First-principles data

| Crystal | Case | Theory | Remark | Result |
|---|---|---|---|---|
| t-Hf0.75Zr0.25O2:La (P42/nmc) with 6.25% La on the cation sublattice and 1.56% charge-compensating V_O on the O sublattice | relaxed lattice parameters and positions (zero stress), one Hf23Zr7La2O63 SQS, no configurational averaging | HSE06 on r2SCAN+rVV10 geometries | not checked against measurements; the tetragonal cell is distorted, and is tetragonal only on average | calculated band gap (counting any defect levels) 5.41 eV |
| bilayer of α-In2Se3-type In2Te3 (fourfold side down) on α-In2Se3-type In2Te3 (fourfold side up) in AcBbA CbBaC stacking | stacking listed bottom to top, anions in uppercase | HSE06 on r2SCAN+rVV10 geometries | not checked against measurements | calculated band gap 1.05 eV |
| Y-Mo co-doped m-ZrO2 (P21/c), 6.25 cat% Y and 3.12 cat% Mo | relaxed lattice parameters and positions (zero stress), one Zr29Y2MoO64 SQS, no configurational averaging | HSE06 on r2SCAN+rVV10 geometries | not checked against measurements | calculated band gap (counting any defect levels) 3.15 eV |
| wurtzite AlN with 8.33% Li and 16.7% Hf on the cation sublattice | 0 GPa, one Al36Hf8Li4N48 quasirandom supercell, spatially uniform +P to −P switching through P6_3/mmc | HSE06 on r2SCAN+rVV10 geometries | - | calculated band gap (at the transition state) 2.66 eV |
| polar orthorhombic (Pca21) Hf0.5Zr0.5O2 with Sc on 9.38% of the cation sites and V on 9.38% of the cation sites | stress-free, one quasi-random Hf13Zr13Sc3V3O64 cell, uniform polarization reversal with oxygen crossing the cation planes, through Pbcm | HSE06 on r2SCAN+rVV10 geometries | - | calculated band gap (at the transition state) 3.15 eV |
| polar o-HfO2 with 12.5% of the cations replaced by Sc and 3.12% of the O sites left vacant as compensation | -2% biaxially strained (111) film, disorder represented by a single Hf28Sc4O62 SQS, concerted polarization flip, polar and spacer layers exchanging roles | HSE06 on r2SCAN+rVV10 geometries | - | calculated band gap (at the transition state) 4.73 eV |
| HfSSe-on-HfS2 bilayer, AbC BcA stacked, with the HfSSe layer ordered Se-Hf-S upward | anion positions in capital letters, lowest plane first, strained to remove the lattice mismatch | optB86b-vdW | not checked against measurements | calculated band gap 0.48 eV |
| Sn-doped polar orthorhombic ZrO2 (Pca2₁) with Sn on 6.25% of cation sites | (001) film, biaxial strain ε = +2%, one quasi-random cation arrangement in a Zr30Sn2O64 cell | HSE06 on r2SCAN+rVV10 geometries | not checked against measurements | calculated band gap (counting any defect levels) 5.32 eV |
| parallel-stacked MgCl2 (top)/HfS2 (bottom) bilayer in the AbC AbC configuration | anion positions in capital letters, lowest plane first, strained to remove the lattice mismatch | HSE06 on r2SCAN+rVV10 geometries | not checked against measurements | calculated band gap 2.07 eV |
| wurtzite AlN with 8.33% Ca and 8.33% Hf on the cation sublattice | Al40Ca4Hf4N48 SQS (one configuration), (0001) film strained biaxially by +3%, homogeneous +P to -P or reverse switching through the layered hexagonal structure | HSE06 on r2SCAN+rVV10 geometries | - | calculated band gap (at the transition state) 3.00 eV |
| polar o-Hf0.5Zr0.5O2 with 6.25% of the cations replaced by K and 4.69% of the O sites left vacant as compensation | relaxed lattice parameters and positions (zero stress), one Hf15Zr15K2O61 SQS, no configurational averaging | r2SCAN meta-GGA | not checked against measurements; a more distorted form of the stress-free polar phase is lower | calculated band gap (counting any defect levels) 3.97 eV |
| 8-formula-unit CaTiO3 perovskite supercell with 1 Zn substituted for Ca | relaxed to zero stress, space group Pm | HSE06 on r2SCAN+rVV10 geometries | not checked against measurements | calculated band gap 4.04 eV |
| antipolar orthorhombic (Pbca) Hf0.75Zr0.25O2 with Mg on 3.12% of the cation sites and compensating vacancies on 1.56% of the O sites | stress-free, one quasi-random Hf23Zr8MgO63 cell | r2SCAN+rVV10 | not checked against measurements | calculated band gap (counting any defect levels) 4.32 eV |
| polar orthorhombic (Pca21) Hf0.25Zr0.75O2 with Ca on 3.12% of the cation sites and compensating vacancies on 1.56% of the O sites | stress-free, one quasi-random Zr24Hf7CaO63 cell, uniform polarization reversal with the polar and spacer layers swapping roles | HSE06 on r2SCAN+rVV10 geometries | - | calculated band gap (at the transition state) 5.33 eV |
| CuInP2S6-type monolayer of AgLaP2S6 | down-polarized, optimized from a polar initial structure | DFT (PBEsol) | not checked against measurements | calculated band gap 2.33 eV |
| polar Pca2₁ phase of HfO2 doped with N on 3.12% of anion sites and compensated by vacancies on 1.56% of O sites | Hf32O61N2 cell, energetically most favorable orientation of this phase when held to the polar phase's (111) plane at 0% equibiaxial strain | DFT-LDA | not checked against measurements | calculated band gap (counting any defect levels) 3.38 eV |
| polar Pca2₁ Hf0.5Zr0.5O2 with cation-site Gd and anion-site F fractions of 12.5% and 6.25% respectively | stress-free, single Hf14Zr14Gd4O60F4 special quasirandom structure, collective polarization reversal through the Pbcm intermediate with oxygen crossing the cation planes | HSE06 on r2SCAN+rVV10 geometries | 4f levels left out | calculated band gap (at the transition state) 5.54 eV |
| Sc:Hf0.25Zr0.75O2 in the antipolar Pbca phase, 12.5 cation% Sc, with compensating V_O on 3.12% of O sites | relaxed lattice parameters and positions (zero stress), one Zr21Hf7Sc4O62 SQS, no configurational averaging | r2SCAN+rVV10 | not checked against measurements | calculated band gap (counting any defect levels) 4.12 eV |
| polar orthorhombic (Pca2_1) HfO2, Mg on 3.12% of cation sites, compensating O vacancies on 1.56% of O sites, uncompensated O vacancies on 1.56% of O sites | stress-free, single Hf31MgO62 special quasirandom structure, collective polarization reversal through the nonpolar tetragonal intermediate | HSE06 on r2SCAN+rVV10 geometries | - | calculated band gap (at the transition state) 2.77 eV |
| Ti-doped polar orthorhombic HfO2 (Pca2₁) with Ti on 6.25% of cation sites | (001) epitaxial film, biaxial strain of +2%, alloy modelled by one Hf30Ti2O64 SQS, spatially uniform switching by oxygen transit through the metal planes, via Pbcm | HSE06 on r2SCAN+rVV10 geometries | - | calculated band gap (at the transition state) 4.44 eV |
| polar o-Hf0.5Zr0.5O2 with 6.25% of the cations replaced by Tm and 1.56% of the O sites left vacant as compensation | stress-free, single Hf15Zr15Tm2O63 special quasirandom structure, collective polarization reversal through the nonpolar tetragonal intermediate | HSE06 on r2SCAN+rVV10 geometries | 4f levels left out | calculated band gap (at the transition state) 5.34 eV |
| rock salt AlN with Ca on 16.7% of the cation sites and Ge on 16.7% of the cation sites | stress-free, one quasi-random Al32Ca8Ge8N48 cell | DFT (PBEsol) | the same calculation in HSE06 missed its lab check | calculated band gap (counting any defect levels) 1.41 eV |
| polar o-Hf0.5Zr0.5O2 with 12.5% of the cations replaced by Ga and 3.12% of the O sites left vacant as compensation | (001) film, biaxial strain ε = -2%, one quasi-random cation arrangement in a Hf14Zr14Ga4O62 cell | DFT-LDA | not checked against measurements | calculated band gap (counting any defect levels) 3.65 eV |
| perovskite-phase CaTiO3 with Na occupying 1 of the Ca sites and Nb occupying 1 of the Ti sites in 8 formula units | one special quasirandom structure, stress-free, space group P1 | HSE06 on r2SCAN+rVV10 geometries | not checked against measurements | calculated band gap 3.97 eV |